Relaxed structures from a DFT study of Sb substituting for Si at the coincidence interface of C54 TiSi2(001) with Ti-terminated TiN(111)

They can include metastable forms and reference structures, such as a clean host or a free molecule. Learned potentials proposed many of the starting structures, and made any amorphous part.

A slab (N57SbSi83Ti118, net moment 8.7 μB), relaxed in r2SCAN with the first 59 atoms held:
259
Lattice="11.873 4.1324 0 2.3153 12.3972 0 0 0 33.44" pbc="T T F"
N 5.993 2.881 12.629
N 10.833 10.036 12.637
N 9.554 12.662 12.638
N 11.152 15.067 12.637
N 1.489 0.721 12.671
N 3.136 3.07 12.661
N 10.489 5.062 12.72
N 7.623 5.269 12.656
N 4.684 5.479 12.679
N 1.853 5.725 12.714
N 12.097 7.457 12.729
N 9.222 7.666 12.7
N 6.315 7.886 12.724
N 3.45 8.088 12.681
N 7.937 10.29 12.687
N 5.061 10.464 12.736
N 2.166 10.709 12.698
N 12.441 12.46 12.67
N 6.671 12.865 12.661
Ti 6.109 4.567 13.722
Ti 10.93 11.698 13.731
Ti 4.564 2.109 13.843
Ti 7.717 6.919 13.849
Ti 9.324 9.356 13.83
Ti 5.141 12.143 13.834
Ti 1.655 2.391 13.873
Ti 8.968 4.285 13.901
Ti 3.227 4.673 13.916
Ti 4.81 7.104 13.888
Ti 1.941 7.447 13.91
Ti 12.232 9.164 13.885
Ti 3.497 9.743 13.884
Ti 8.077 11.992 13.892
Ti 2.341 12.381 13.874
Ti 12.467 14.15 13.855
Ti 9.672 14.332 13.866
Ti 10.572 6.721 13.986
Ti 6.492 9.552 13.988
Si 6.182 6.657 16.047
Si 10.833 9.557 16.049
Si 13.532 13.508 16.039
Si 8.488 13.602 16.032
Si 1.203 1.204 16.094
Si 3.486 2.709 16.054
Si 8.522 5.519 16.061
Si 8.543 10.79 16.062
Si 3.856 11.013 16.078
Si 10.798 15.091 16.07
Ti 6.071 3.892 16.218
Si 3.765 5.577 16.19
Si 1.316 6.602 16.196
Ti 10.915 12.4 16.217
Ti 1.279 3.96 16.28
Ti 10.782 3.991 16.3
Ti 3.899 8.213 16.301
Ti 8.494 8.15 16.286
Ti 6.212 12.269 16.264
Si 6.184 9.599 16.443
Si 10.831 6.714 16.457
Sb 2.711 3.373 4.304
Ti 4.479 2.161 6.486
Ti 1.593 2.354 6.54
Ti 8.987 4.333 6.506
Ti 6.104 4.555 6.495
Ti 3.236 4.789 6.537
Ti 10.602 6.717 6.51
Ti 7.723 6.941 6.508
Ti 4.844 7.166 6.52
Ti 1.961 7.382 6.506
Ti 12.239 9.097 6.478
Ti 9.341 9.329 6.506
Ti 6.455 9.548 6.511
Ti 3.578 9.773 6.518
Ti 10.952 11.717 6.503
Ti 8.069 11.938 6.502
Ti 5.185 12.159 6.505
Ti 12.566 14.12 6.501
Ti 9.687 14.336 6.494
Ti 14.18 16.507 6.517
N 2.994 1.425 7.664
N 7.483 3.609 7.659
N 4.609 3.82 7.658
N 1.725 4.04 7.683
N 11.958 5.769 7.689
N 9.105 5.998 7.675
N 6.221 6.217 7.673
N 3.339 6.466 7.684
N 10.725 8.387 7.663
N 7.838 8.605 7.67
N 4.956 8.827 7.681
N 2.077 9.045 7.673
N 12.335 10.774 7.658
N 9.451 10.994 7.665
N 6.567 11.215 7.667
N 3.692 11.435 7.681
N 11.064 13.39 7.659
N 8.188 13.604 7.653
N 12.681 15.786 7.672
Ti 1.488 0.705 8.91
Ti 5.982 2.877 8.879
Ti 3.105 3.095 8.896
Ti 10.484 5.055 8.913
Ti 7.598 5.275 8.892
Ti 4.717 5.491 8.899
Ti 1.839 5.716 8.908
Ti 12.09 7.446 8.914
Ti 9.216 7.667 8.904
Ti 6.337 7.883 8.912
Ti 3.457 8.102 8.912
Ti 10.837 10.051 8.887
Ti 7.949 10.268 8.901
Ti 5.072 10.492 8.91
Ti 2.187 10.712 8.905
Ti 12.447 12.45 8.887
Ti 9.562 12.665 8.882
Ti 6.684 12.882 8.891
Ti 11.182 15.058 8.893
N 4.488 2.149 10.164
N 1.603 2.375 10.189
N 8.985 4.334 10.174
N 6.099 4.552 10.159
N 3.214 4.767 10.178
N 10.601 6.719 10.191
N 7.724 6.94 10.185
N 4.832 7.163 10.187
N 1.954 7.381 10.18
N 12.217 9.11 10.182
N 9.332 9.321 10.18
N 6.449 9.543 10.194
N 3.571 9.769 10.193
N 10.947 11.719 10.162
N 8.059 11.936 10.169
N 5.185 12.154 10.183
N 12.564 14.124 10.172
N 9.677 14.331 10.156
N 14.178 16.514 10.193
Ti 7.491 3.608 11.424
Ti 4.594 3.826 11.431
Ti 6.208 6.224 11.442
Ti 12.336 10.776 11.442
Ti 9.438 10.984 11.429
Ti 11.062 13.396 11.428
Ti 8.187 13.604 11.437
Ti 2.984 1.427 11.451
Ti 1.725 4.044 11.481
Ti 11.985 5.787 11.49
Ti 9.106 5.997 11.474
Ti 3.337 6.427 11.473
Ti 10.723 8.379 11.471
Ti 7.82 8.6 11.484
Ti 4.953 8.83 11.499
Ti 2.056 9.044 11.457
Ti 6.564 11.205 11.476
Ti 3.681 11.437 11.46
Ti 12.682 15.79 11.475
Ti 4.929 1.938 18.236
Ti 12.07 14.342 18.238
Si 7.366 3.339 18.292
Si 2.59 3.352 18.34
Si 4.874 4.686 18.309
Ti 7.312 6.074 18.315
Si 2.54 8.794 18.341
Ti 9.693 10.209 18.312
Si 2.579 11.589 18.329
Si 12.119 11.601 18.31
Si 9.619 12.947 18.291
Si 4.854 12.963 18.309
Si 9.64 4.721 18.38
Ti 2.559 6.073 18.389
Ti 12.089 6.054 18.429
Si 4.995 7.459 18.403
Si 9.685 7.472 18.426
Si 7.317 8.815 18.419
Si 12.01 8.813 18.399
Ti 4.904 10.233 18.412
Si 7.357 11.566 18.364
Si 4.992 3.316 20.435
Si 12.002 12.967 20.441
Ti 9.654 14.338 20.446
Si 0.167 0.518 20.527
Ti 2.575 1.944 20.488
Si 2.531 4.68 20.498
Si 7.279 4.663 20.456
Ti 4.933 6.053 20.495
Ti 9.697 6.062 20.519
Si 7.337 7.443 20.495
Si 2.594 7.466 20.499
Si 12.097 7.474 20.519
Si 4.899 8.809 20.505
Si 9.662 8.84 20.503
Ti 2.547 10.202 20.487
Ti 7.299 10.22 20.514
Ti 12.063 10.232 20.498
Si 4.953 11.636 20.517
Si 9.723 11.621 20.46
Si 7.232 12.962 20.452
Si 12.069 15.717 20.451
Si 1.361 2.626 22.64
Si 6.111 2.619 22.579
Ti 3.769 4.004 22.595
Ti 8.52 4.002 22.588
Si 1.408 5.38 22.63
Si 6.168 5.379 22.596
Si 10.937 5.403 22.647
Si 8.478 6.748 22.599
Si 3.713 6.75 22.626
Ti 6.13 8.142 22.609
Ti 10.871 8.142 22.629
Si 3.764 9.519 22.62
Si 8.522 9.534 22.602
Si 6.062 10.89 22.635
Si 10.824 10.899 22.613
Ti 8.471 12.282 22.591
Ti 13.223 12.279 22.596
Si 6.125 13.681 22.641
Si 10.879 13.659 22.587
Si 13.184 15.032 22.608
Ti 3.726 12.284 22.658
Si 3.71 2.651 24.75
Si 8.524 5.4 24.717
Si 6.131 6.735 24.708
Si 1.357 6.759 24.723
Ti 8.505 8.142 24.711
Si 3.706 10.847 24.744
Si 8.47 10.882 24.722
Si 8.431 13.684 24.717
Si 13.246 13.663 24.724
Si 10.798 15.02 24.717
Si 1.425 1.295 24.816
Ti 1.391 4.01 24.81
Ti 6.141 4.011 24.757
Ti 10.902 4 24.806
Si 3.785 5.362 24.768
Si 10.837 6.768 24.781
Ti 3.75 8.136 24.789
Si 6.164 9.504 24.754
Si 10.912 9.523 24.755
Ti 6.077 12.25 24.81
Ti 10.834 12.289 24.792
Ti 4.85 1.955 26.84
Si 7.453 3.307 26.84
Si 9.573 4.765 26.841
Ti 2.557 6.106 26.845
Si 5.064 7.299 26.808
Ti 4.944 10.142 26.849
Si 12.163 11.524 26.835
Ti 12.005 14.328 26.837
Si 4.747 4.618 26.878
Ti 11.981 6.029 26.894
Ti 7.321 6.071 26.861
Si 9.658 7.531 26.89
Si 7.318 8.788 26.876
Si 11.954 8.829 26.869
Si 2.38 8.862 26.86
Ti 9.708 10.248 26.858
Si 2.747 11.52 26.875
Si 7.411 11.458 26.853
Si 4.771 13.084 26.938
Si 9.435 13.069 26.861

A slab (N57SbSi83Ti118, net moment 9.8 μB), relaxed in r2SCAN with the first 59 atoms held:
259
Lattice="11.873 4.1324 0 2.3153 12.3972 0 0 0 33.44" pbc="T T F"
N 5.993 2.881 12.629
N 10.833 10.036 12.637
N 9.554 12.662 12.638
N 11.152 15.067 12.637
N 1.489 0.721 12.671
N 3.136 3.07 12.661
N 10.489 5.062 12.72
N 7.623 5.269 12.656
N 4.684 5.479 12.679
N 1.853 5.725 12.714
N 12.097 7.457 12.729
N 9.222 7.666 12.7
N 6.315 7.886 12.724
N 3.45 8.088 12.681
N 7.937 10.29 12.687
N 5.061 10.464 12.736
N 2.166 10.709 12.698
N 12.441 12.46 12.67
N 6.671 12.865 12.661
Ti 6.109 4.567 13.722
Ti 10.93 11.698 13.731
Ti 4.564 2.109 13.843
Ti 7.717 6.919 13.849
Ti 9.324 9.356 13.83
Ti 5.141 12.143 13.834
Ti 1.655 2.391 13.873
Ti 8.968 4.285 13.901
Ti 3.227 4.673 13.916
Ti 4.81 7.104 13.888
Ti 1.941 7.447 13.91
Ti 12.232 9.164 13.885
Ti 3.497 9.743 13.884
Ti 8.077 11.992 13.892
Ti 2.341 12.381 13.874
Ti 12.467 14.15 13.855
Ti 9.672 14.332 13.866
Ti 10.572 6.721 13.986
Ti 6.492 9.552 13.988
Si 6.182 6.657 16.047
Si 10.833 9.557 16.049
Si 13.532 13.508 16.039
Si 8.488 13.602 16.032
Si 1.203 1.204 16.094
Si 3.486 2.709 16.054
Si 8.522 5.519 16.061
Si 8.543 10.79 16.062
Si 3.856 11.013 16.078
Si 10.798 15.091 16.07
Ti 6.071 3.892 16.218
Si 3.765 5.577 16.19
Si 1.316 6.602 16.196
Ti 10.915 12.4 16.217
Ti 1.279 3.96 16.28
Ti 10.782 3.991 16.3
Ti 3.899 8.213 16.301
Ti 8.494 8.15 16.286
Ti 6.212 12.269 16.264
Si 6.184 9.599 16.443
Si 10.831 6.714 16.457
Ti 4.488 2.155 6.504
Ti 1.608 2.373 6.511
Ti 8.991 4.333 6.507
Ti 6.106 4.551 6.503
Ti 3.222 4.767 6.507
Ti 10.603 6.722 6.513
Ti 7.722 6.941 6.51
Ti 4.84 7.161 6.512
Ti 1.958 7.377 6.51
Ti 12.215 9.114 6.511
Ti 9.335 9.328 6.511
Ti 6.455 9.548 6.514
Ti 3.575 9.77 6.515
Ti 10.95 11.723 6.502
Ti 8.069 11.939 6.505
Ti 5.189 12.158 6.512
Ti 2.312 12.38 6.511
Ti 12.569 14.12 6.505
Ti 9.687 14.336 6.499
N 2.988 1.429 7.669
N 7.487 3.607 7.662
N 4.602 3.824 7.663
N 1.723 4.041 7.671
N 11.983 5.781 7.675
N 9.105 5.998 7.674
N 6.219 6.217 7.67
N 3.337 6.436 7.67
N 10.717 8.386 7.674
N 7.835 8.604 7.674
N 4.955 8.823 7.676
N 2.077 9.044 7.673
N 12.332 10.782 7.669
N 9.449 10.995 7.667
N 6.569 11.213 7.671
N 3.691 11.435 7.677
N 11.066 13.393 7.662
N 8.183 13.608 7.662
N 12.685 15.787 7.67
Ti 1.488 0.704 8.904
Ti 5.985 2.88 8.884
Ti 3.102 3.097 8.897
Ti 10.485 5.057 8.91
Ti 7.602 5.276 8.893
Ti 4.717 5.49 8.892
Ti 1.841 5.707 8.904
Ti 12.099 7.447 8.909
Ti 9.216 7.665 8.908
Ti 6.334 7.882 8.91
Ti 3.455 8.1 8.91
Ti 10.832 10.054 8.895
Ti 7.947 10.27 8.903
Ti 5.069 10.488 8.909
Ti 2.19 10.711 8.903
Ti 12.447 12.45 8.89
Ti 9.565 12.664 8.885
Ti 6.682 12.879 8.895
Ti 11.184 15.062 8.893
N 4.486 2.15 10.164
N 1.604 2.374 10.188
N 8.989 4.336 10.173
N 6.1 4.553 10.16
N 3.214 4.766 10.177
N 10.604 6.72 10.19
N 7.723 6.94 10.186
N 4.831 7.161 10.185
N 1.955 7.378 10.178
N 12.216 9.111 10.184
N 9.33 9.321 10.183
N 6.448 9.542 10.194
N 3.571 9.765 10.191
N 10.947 11.72 10.165
N 8.058 11.936 10.171
N 5.184 12.152 10.183
N 12.565 14.125 10.173
N 9.678 14.332 10.156
N 14.18 16.515 10.19
Ti 7.493 3.609 11.425
Ti 4.593 3.826 11.432
Ti 6.208 6.224 11.443
Ti 12.336 10.777 11.444
Ti 9.438 10.984 11.431
Ti 11.062 13.397 11.428
Ti 8.186 13.605 11.437
Ti 2.983 1.427 11.451
Ti 1.724 4.044 11.482
Ti 11.985 5.787 11.489
Ti 9.107 5.997 11.475
Ti 3.337 6.426 11.472
Ti 10.722 8.378 11.472
Ti 7.82 8.6 11.484
Ti 4.952 8.828 11.498
Ti 2.057 9.044 11.457
Ti 6.563 11.204 11.478
Ti 3.681 11.436 11.461
Ti 12.684 15.79 11.473
Ti 4.931 1.942 18.232
Ti 12.069 14.345 18.241
Si 7.371 3.345 18.291
Si 2.591 3.354 18.337
Si 4.873 4.687 18.308
Ti 7.311 6.072 18.318
Si 2.538 8.796 18.339
Ti 9.692 10.205 18.313
Si 2.579 11.591 18.326
Si 12.117 11.602 18.308
Si 9.623 12.948 18.286
Si 4.858 12.965 18.305
Si 9.639 4.721 18.392
Ti 2.557 6.074 18.39
Ti 12.092 6.054 18.429
Si 4.992 7.457 18.402
Si 9.686 7.464 18.435
Si 7.313 8.806 18.421
Si 12.01 8.808 18.397
Ti 4.901 10.23 18.405
Si 7.354 11.557 18.355
Si 4.994 3.318 20.434
Si 9.725 11.623 20.445
Si 7.246 12.961 20.43
Si 12.008 12.965 20.443
Ti 9.653 14.343 20.437
Si 0.159 0.519 20.528
Ti 2.565 1.947 20.48
Si 2.528 4.68 20.499
Si 7.275 4.662 20.472
Ti 4.938 6.05 20.493
Ti 9.694 6.064 20.549
Si 7.344 7.442 20.511
Si 2.583 7.474 20.497
Si 12.096 7.473 20.524
Si 4.904 8.807 20.497
Si 9.659 8.838 20.514
Ti 2.543 10.209 20.483
Ti 7.315 10.212 20.506
Ti 12.065 10.226 20.487
Si 4.948 11.631 20.497
Si 12.073 15.72 20.465
Si 6.126 2.625 22.595
Ti 3.772 3.995 22.596
Ti 8.529 4.016 22.608
Si 1.401 5.385 22.635
Si 6.178 5.392 22.617
Si 3.706 6.74 22.592
Ti 6.108 8.128 22.618
Ti 10.866 8.139 22.633
Si 3.757 9.536 22.606
Si 8.511 9.516 22.644
Si 6.073 10.884 22.583
Si 10.818 10.889 22.573
Ti 3.731 12.296 22.641
Ti 8.474 12.276 22.57
Ti 13.231 12.284 22.621
Si 6.139 13.666 22.564
Si 10.884 13.681 22.561
Si 13.196 15.027 22.645
Si 1.357 2.62 22.66
Si 10.942 5.385 22.677
Si 8.462 6.762 22.652
Si 3.817 2.592 24.707
Si 3.756 5.385 24.725
Si 8.546 5.399 24.749
Ti 3.73 8.107 24.721
Si 6.072 9.564 24.723
Si 10.806 9.573 24.72
Si 3.697 10.854 24.703
Si 8.402 10.911 24.729
Ti 6.093 12.276 24.69
Ti 10.86 12.281 24.689
Si 8.538 13.635 24.719
Si 10.878 14.996 24.72
Si 1.477 1.26 24.845
Ti 1.369 4.025 24.817
Ti 6.171 4.005 24.791
Si 1.285 6.761 24.771
Si 6.055 6.753 24.756
Si 10.867 6.766 24.783
Ti 8.441 8.144 24.838
Si 13.31 13.661 24.791
Ti 10.928 4.008 24.877
Si 4.788 4.722 26.848
Ti 7.268 6.087 26.849
Ti 4.752 10.187 26.839
Ti 5.069 1.929 26.852
Si 2.818 3.146 26.859
Si 7.484 3.138 26.861
Si 9.457 4.708 26.916
Ti 2.445 5.91 26.851
Ti 12.209 6.341 26.892
Si 4.87 7.388 26.931
Si 9.841 7.438 26.895
Si 7.012 8.913 26.868
Si 11.791 9.04 26.874
Ti 9.546 10.245 26.862
Si 7.228 11.587 26.869
Si 11.987 11.649 26.927
Si 9.71 12.915 26.863
Ti 12.11 14.307 26.87
Si 2.618 8.486 27.017
Si 5.091 12.873 26.968
Sb 2.338 11.992 27.726

A slab (N57SbSi83Ti118, net moment 9.8 μB), relaxed in r2SCAN with the first 59 atoms held:
259
Lattice="11.873 4.1324 0 2.3153 12.3972 0 0 0 33.44" pbc="T T F"
N 5.993 2.881 12.629
N 10.833 10.036 12.637
N 9.554 12.662 12.638
N 11.152 15.067 12.637
N 1.489 0.721 12.671
N 3.136 3.07 12.661
N 10.489 5.062 12.72
N 7.623 5.269 12.656
N 4.684 5.479 12.679
N 1.853 5.725 12.714
N 12.097 7.457 12.729
N 9.222 7.666 12.7
N 6.315 7.886 12.724
N 3.45 8.088 12.681
N 7.937 10.29 12.687
N 5.061 10.464 12.736
N 2.166 10.709 12.698
N 12.441 12.46 12.67
N 6.671 12.865 12.661
Ti 6.109 4.567 13.722
Ti 10.93 11.698 13.731
Ti 4.564 2.109 13.843
Ti 7.717 6.919 13.849
Ti 9.324 9.356 13.83
Ti 5.141 12.143 13.834
Ti 1.655 2.391 13.873
Ti 8.968 4.285 13.901
Ti 3.227 4.673 13.916
Ti 4.81 7.104 13.888
Ti 1.941 7.447 13.91
Ti 12.232 9.164 13.885
Ti 3.497 9.743 13.884
Ti 8.077 11.992 13.892
Ti 2.341 12.381 13.874
Ti 12.467 14.15 13.855
Ti 9.672 14.332 13.866
Ti 10.572 6.721 13.986
Ti 6.492 9.552 13.988
Si 6.182 6.657 16.047
Si 10.833 9.557 16.049
Si 13.532 13.508 16.039
Si 8.488 13.602 16.032
Si 1.203 1.204 16.094
Si 3.486 2.709 16.054
Si 8.522 5.519 16.061
Si 8.543 10.79 16.062
Si 3.856 11.013 16.078
Si 10.798 15.091 16.07
Ti 6.071 3.892 16.218
Si 3.765 5.577 16.19
Si 1.316 6.602 16.196
Ti 10.915 12.4 16.217
Ti 1.279 3.96 16.28
Ti 10.782 3.991 16.3
Ti 3.899 8.213 16.301
Ti 8.494 8.15 16.286
Ti 6.212 12.269 16.264
Si 6.184 9.599 16.443
Si 10.831 6.714 16.457
Ti 4.488 2.155 6.504
Ti 1.608 2.373 6.511
Ti 8.991 4.333 6.507
Ti 6.106 4.551 6.503
Ti 3.222 4.767 6.507
Ti 10.603 6.722 6.513
Ti 7.722 6.941 6.51
Ti 4.84 7.161 6.512
Ti 1.958 7.377 6.51
Ti 12.215 9.114 6.511
Ti 9.335 9.328 6.511
Ti 6.455 9.548 6.514
Ti 3.575 9.77 6.515
Ti 10.95 11.723 6.502
Ti 8.069 11.939 6.505
Ti 5.189 12.158 6.512
Ti 2.312 12.38 6.511
Ti 12.569 14.12 6.505
Ti 9.687 14.336 6.499
N 2.988 1.429 7.669
N 7.487 3.607 7.662
N 4.602 3.824 7.663
N 1.723 4.041 7.671
N 11.983 5.781 7.675
N 9.105 5.998 7.674
N 6.219 6.217 7.67
N 3.337 6.436 7.67
N 10.717 8.386 7.674
N 7.835 8.604 7.674
N 4.955 8.823 7.676
N 2.077 9.044 7.673
N 12.332 10.782 7.669
N 9.449 10.995 7.667
N 6.569 11.213 7.671
N 3.691 11.435 7.677
N 11.066 13.393 7.661
N 8.183 13.608 7.662
N 12.685 15.787 7.67
Ti 1.488 0.704 8.904
Ti 5.984 2.88 8.884
Ti 3.102 3.097 8.897
Ti 10.485 5.057 8.91
Ti 7.602 5.276 8.893
Ti 4.717 5.49 8.892
Ti 1.841 5.707 8.904
Ti 12.099 7.447 8.909
Ti 9.216 7.665 8.908
Ti 6.334 7.882 8.91
Ti 3.455 8.1 8.91
Ti 10.832 10.054 8.895
Ti 7.947 10.27 8.903
Ti 5.069 10.488 8.909
Ti 2.19 10.711 8.903
Ti 12.447 12.45 8.89
Ti 9.564 12.664 8.885
Ti 6.682 12.879 8.895
Ti 11.183 15.062 8.893
N 4.486 2.15 10.164
N 1.604 2.374 10.187
N 8.989 4.336 10.173
N 6.1 4.553 10.16
N 3.214 4.766 10.177
N 10.604 6.72 10.19
N 7.723 6.94 10.186
N 4.831 7.161 10.185
N 1.955 7.378 10.178
N 12.216 9.111 10.184
N 9.33 9.321 10.183
N 6.448 9.542 10.194
N 3.571 9.765 10.191
N 10.947 11.72 10.165
N 8.058 11.936 10.171
N 5.184 12.152 10.183
N 12.565 14.125 10.172
N 9.678 14.332 10.156
N 14.18 16.515 10.19
Ti 7.493 3.609 11.426
Ti 4.593 3.826 11.432
Ti 6.208 6.224 11.443
Ti 12.336 10.777 11.444
Ti 9.438 10.984 11.431
Ti 11.062 13.397 11.428
Ti 8.186 13.605 11.437
Ti 2.983 1.427 11.451
Ti 1.724 4.044 11.482
Ti 11.985 5.787 11.489
Ti 9.107 5.997 11.475
Ti 3.337 6.426 11.472
Ti 10.722 8.378 11.473
Ti 7.82 8.6 11.484
Ti 4.952 8.828 11.498
Ti 2.057 9.044 11.457
Ti 6.563 11.204 11.478
Ti 3.681 11.436 11.461
Ti 12.684 15.79 11.473
Ti 4.932 1.94 18.235
Ti 12.07 14.346 18.239
Si 7.37 3.346 18.292
Si 2.591 3.355 18.337
Si 4.872 4.686 18.307
Ti 7.311 6.074 18.32
Si 2.54 8.796 18.336
Ti 9.692 10.206 18.316
Si 2.58 11.593 18.326
Si 12.115 11.6 18.308
Si 9.623 12.947 18.29
Si 4.857 12.962 18.302
Si 9.64 4.726 18.389
Ti 2.557 6.073 18.387
Ti 12.093 6.056 18.43
Si 4.995 7.455 18.4
Si 9.687 7.468 18.435
Si 7.311 8.81 18.422
Si 12.009 8.812 18.397
Ti 4.901 10.229 18.402
Si 7.355 11.555 18.36
Si 4.995 3.319 20.435
Si 7.249 12.96 20.438
Si 12.004 12.967 20.435
Ti 9.651 14.347 20.441
Si 0.159 0.524 20.524
Ti 2.571 1.945 20.473
Si 2.528 4.679 20.498
Si 7.276 4.665 20.475
Ti 4.94 6.049 20.491
Ti 9.692 6.069 20.543
Si 7.346 7.445 20.515
Si 2.587 7.469 20.489
Si 12.093 7.474 20.524
Si 4.909 8.806 20.494
Si 9.659 8.835 20.522
Ti 2.544 10.209 20.479
Ti 7.319 10.211 20.518
Ti 12.066 10.226 20.491
Si 4.957 11.632 20.489
Si 9.725 11.622 20.455
Si 12.065 15.724 20.459
Si 1.362 2.616 22.637
Si 6.123 2.629 22.605
Ti 3.772 4.003 22.597
Ti 8.528 4.024 22.609
Si 1.398 5.38 22.639
Si 6.177 5.391 22.622
Si 3.708 6.743 22.582
Ti 6.109 8.127 22.62
Ti 10.868 8.133 22.647
Si 3.758 9.523 22.586
Si 6.071 10.886 22.592
Si 10.818 10.879 22.584
Ti 3.74 12.275 22.622
Ti 8.473 12.275 22.589
Ti 13.225 12.278 22.597
Si 6.136 13.672 22.567
Si 10.884 13.68 22.557
Si 13.191 15.038 22.623
Si 10.945 5.408 22.668
Si 8.461 6.768 22.656
Si 8.518 9.506 22.669
Si 3.796 2.612 24.713
Si 3.723 5.402 24.716
Ti 3.729 8.126 24.705
Si 6.138 9.549 24.723
Si 10.834 9.574 24.748
Si 3.733 10.849 24.729
Ti 6.113 12.286 24.702
Ti 10.863 12.293 24.684
Si 8.54 13.645 24.738
Si 13.303 13.659 24.739
Si 10.867 15.002 24.711
Si 1.46 1.24 24.759
Ti 1.36 3.998 24.833
Ti 6.15 4.007 24.81
Ti 10.921 4.015 24.836
Si 8.546 5.418 24.764
Si 10.857 6.74 24.803
Si 1.299 6.772 24.753
Si 6.064 6.764 24.761
Si 8.427 10.902 24.756
Ti 8.507 8.122 24.882
Si 2.77 3.193 26.844
Si 4.742 4.793 26.846
Ti 12.16 6.064 26.837
Si 7.102 8.827 26.832
Ti 5.045 1.972 26.852
Si 7.49 3.108 26.866
Si 9.428 4.641 26.894
Ti 7.201 6.003 26.852
Ti 2.494 6.064 26.86
Si 4.866 7.467 26.904
Si 2.568 8.758 26.878
Si 11.91 9.081 26.854
Ti 4.936 10.19 26.901
Ti 9.596 10.288 26.897
Si 2.752 11.554 26.853
Si 7.266 11.677 26.883
Si 11.98 11.674 26.902
Si 4.971 12.909 26.927
Si 9.743 12.932 26.89
Ti 12.124 14.325 26.858
Sb 9.801 7.434 27.711
